Simulation summary

Q: What does HSE give for the C_O defect in monoclinic ZrO2 (O site in a shell of 3 Zr, mean radius 2.09 Å, charge states +4 and +3 with net moments of 0 μB and 1 μB respectively) (remark: it has rearranged away from the named sites; such values missed their lab check)?
A: The relaxation energy (charge +4, from the geometry of charge +3) is 1.27 eV, the Huang Rhys factor (charge +4, from the geometry of charge +3) is 28, the effective phonon energy (charge +4, along the +4/+3 configuration coordinate) is 40 meV, the relaxation energy (charge +3, from the geometry of charge +4) is 1.22 eV, the Huang Rhys factor (charge +3, from the geometry of charge +4) is 27 and the effective phonon energy (charge +3, along the +4/+3 configuration coordinate) is 39 meV.